According to r2SCAN+rVV10, monoclinic Cu2NiTe3 (space group P2_1/m) has an abs. cross section per particle volume (small sphere in water, 400–700 nm) of 29 μm²/μm³ and an abs. cross section per particle volume (small sphere in water, 700–1350 nm) of 6.4 μm²/μm³.
According to DFT (r2SCAN), the 237Np Mössbauer spectrum of Li3NpS4 (space group P2/c) has an isomeric shift of Np referred to NpAl2 of -22 mm/s.
At the DFT (r2SCAN) level, hexagonal Sc2Ga (space group P6_3/mmc) shows a mean net atomic charge of Sc from Bader analysis of 1.24 e and a mean net atomic charge of Ga from Bader analysis of -2.47 e.
According to r2SCAN+U+rVV10, rhombohedral Mg3VCl8 (space group R-3m) has an electric field gradient Vzz at Mg of 0.24 ×10²¹ V/m², an EFG asymmetry (Mg) of 0.12, a Mg quadrupolar coupling magnitude of 1.16 MHz, a highest NQR transition frequency for Mg of 0.347 MHz, an electric field gradient Vzz at V of 0.186 ×10²¹ V/m² and an EFG asymmetry (V) of 0.02.
According to DFT (r2SCAN), cubic V6NiAs (space group Pm-3) has an electric field gradient Vzz at V of -3.11 ×10²¹ V/m², an EFG asymmetry (V) of 0.16, a V quadrupolar coupling magnitude of 3.91 MHz, a highest NQR transition frequency for V of 0.835 MHz, an electric field gradient Vzz at Ni of 0.00 ×10²¹ V/m² and an electric field gradient Vzz at As of 0.00 ×10²¹ V/m².
According to r2SCAN+rVV10, triclinic C18H28CuN6O10 (space group P-1) has a N–Cu nearest-neighbor distance of 2.00 Å.
At the DFT (r2SCAN) level, monoclinic TaNiIr (space group C2/m) shows a bare plasma frequency ωpl of 3.19 eV, a vF,rms of 3.29 ×10⁵ m/s, an electrical resistivity times electron MFP of 17.1 ×10⁻¹⁶ Ω m², an ωp,min of 2.95 eV, a plasma frequency along the direction where it is highest of 3.45 eV and a ρλ product along the best axis of 15.1 ×10⁻¹⁶ Ω m².
At the DFT (r2SCAN) level, monoclinic Sr2InSnO6 (space group P2_1/c) shows a ρλ along the worst axis of 48.8 ×10⁻¹⁶ Ω m² and a spin polarization P of the electric current of -100 %.
According to DFT (r2SCAN), orthorhombic Y4RhPt3 (space group Pmm2) has a ⟨V_Bader⟩(Y) of 15.2 Å^3, a ⟨V_Bader⟩(Rh) of 27.1 Å^3 and a ⟨V_Bader⟩(Pt) of 29.0 Å^3.
According to r2SCAN+rVV10, ReBrCl6 (space group C2/c) has a size of the spin moment per rhenium atom with spin-orbit interaction included of 1.02 μB.
At the r2SCAN+rVV10 level, tetragonal CdTl2GePo4 (space group I-42m) shows a bulk modulus B of 27 GPa.
At the DFT (r2SCAN) level, orthorhombic Ti3NiIr2Zn2Al (space group Amm2) shows a Zn 3d electron count per atom (filled states) of 9.9, a Zn 3d-band center vs. EF (occupied states) of -7.22 eV, an Al 3p electron count per atom (filled states) of 2.5 and an Al 3p-band center vs. EF (occupied states) of -3.43 eV.
At the DFT (r2SCAN) level, trigonal NaAgIrF6 (space group P-31c) shows an effective mass of conduction electrons within the a–b plane of 13 m₀ and an electron effective mass me* along the c direction of 16 m₀.
At the DFT (r2SCAN) level, TlAg2F6 (space group P21/c) shows a PDOS(EF) of thallium 6s orbitals per eV per atom of Tl of 0.005, a PDOS(EF) of thallium 6p orbitals per eV per atom of Tl of 0.013, a PDOS(EF) of silver 4d orbitals per eV per atom of Ag of 0.70 and a PDOS(EF) of fluorine 2p orbitals per eV per atom of F of 0.10.
According to DFT (r2SCAN), Na4Al3Ge3O12Br (space group P-43n) has a shear modulus of 25.0 GPa, a Young modulus of 65.3 GPa, a Poisson's coefficient ν of 0.31, a ρ_calc of 2.93 g/cm^3, a B of 56.6 GPa and a universal elastic anisotropy (AU) of 0.37.
According to r2SCAN+rVV10, BaAgNbS4 (space group P21/m) has an energy above the hull (EAH) of 64 meV atom⁻¹, an atomisation energy per atom of 4.75 eV per atom and a ρ_calc of 4.33 g/cm^3.
At the DFT (r2SCAN) level, orthorhombic Ca2PdPtSn4 (space group Amm2) shows a real part of the dielectric constant at a wavelength of 633 nm of 2.1 and an imaginary permittivity ε″ at 633 nm of 18.
At the DFT (r2SCAN) level, monoclinic La2RhAgZn (space group P2_1/m) shows a Rh–Zn nearest-neighbor distance of 2.55 Å, an Ag–Zn nearest-neighbor distance of 2.69 Å and a La–Rh nearest-neighbor distance of 2.85 Å.
According to DFT (r2SCAN), HfNiPtGa (space group F-43m) has a mean atomic volume of 15 A^3/atom.
According to DFT (r2SCAN), monoclinic CsAg2F7 (space group C2/c) has an electron band mass of 7.60 m₀.
According to DFT (r2SCAN), monoclinic La3Ge4Si2 (space group C2/m) has an electric field gradient Vzz at Si of -3.35 ×10²¹ V/m² and an EFG asymmetry (Si) of 0.31.
At the r2SCAN+U level, monoclinic CoP4O12 (space group P2_1) shows an energy above the hull (EAH) of 88 meV atom⁻¹ and a ρ_calc of 2.56 g/cm^3.
According to r2SCAN+rVV10, monoclinic Na3Pm2YSe6 (space group C2/m) has a mean atomic volume of 26 A^3/atom.
According to DFT (r2SCAN), Pd4CuGa (space group Cmmm) has a Pd–Cu nearest-neighbor distance of 2.57 Å and a Pd–Ga nearest-neighbor distance of 2.57 Å.
According to r2SCAN+rVV10 shifted to the HSE06 gap, monoclinic C12H6N4O2S2 (space group P2_1/c) has a refractive index n (λ → ∞) of 2.01, an optical dielectric constant of 4.04, a n at 589 nm of 2.19, a double refraction at long wavelengths of 0.758, a double refraction for 589 nm light of 1.061 and an Abbe number Vd of 4.3.
According to r2SCAN+rVV10, triclinic C12H12BiCl3N2 (space group P-1) has a formation enthalpy of -0.2 eV per atom.
According to r2SCAN shifted to the HSE06 gap, monoclinic Li2Tl2US4 (space group C2/m) has a principal refractive index at 589 nm (30° from a) of 2.43, a refractive index (589 nm, 50° from c) of 2.58 and a refractive index nb at 589 nm of 2.65.
At the r2SCAN+rVV10 level, AsTe (space group I4/mmm) shows a width of the hyperbolic region of 0.00 eV and a mean ε2 over 800–2500 nm (interband only, no Drude term) of 64.
At the r2SCAN+rVV10 level, tetragonal Ca7Bi3N2 (space group I4/mmm) shows an unscreened Drude ħω_p of 2.06 eV, a smallest eigenvalue of the unscreened plasma frequency tensor of 1.46 eV, a lowest plasmon excitation energy of 12.56 eV, a total solar absorptance of an opaque surface of 73 %, a visible light transmittance of a 10 nm film of 77 % and a width of the hyperbolic region of 0.00 eV.
According to DFT (r2SCAN), MgZnS2 (space group P3m1) has a ⟨V_Bader⟩(Mg) of 6.2 Å^3, a ⟨V_Bader⟩(Zn) of 13.6 Å^3 and a ⟨V_Bader⟩(S) of 32.4 Å^3.
According to DFT (r2SCAN), YbMgCd2 (space group Fm-3m) has an unscreened Drude ħω_p of 4.53 eV, a lowest plasmon excitation energy of 10.23 eV, a −ε1/ε2 at 633 nm of 0.27, a total solar absorptance of an opaque surface of 32 %, a visible light transmittance of a 10 nm film of 27 % and a mean ε2 over 800–2500 nm (interband only, no Drude term) of 51.
At the DFT (r2SCAN) level, orthorhombic palladium diselenide (space group Pnnm) shows a bare plasma frequency ωpl of 4.41 eV, a vF,rms of 5.26 ×10⁵ m/s, an electrical resistivity times electron MFP of 14.8 ×10⁻¹⁶ Ω m², an ωp,min of 4.08 eV, a plasma frequency along the direction where it is highest of 4.62 eV and a ρλ product along the best axis of 13.2 ×10⁻¹⁶ Ω m².